Calculated properties

compound; symmetry; case; theory; result
CsPo; Pbam; +1% biaxial strain parallel to (001); TASK; me* 1.26 mₑ
C22H12Se2; P1; -; HSE06+D3(BJ); "calculated direct band gap 1.823 eV; harmonic mean of the directional hole effective masses 1.695 mₑ"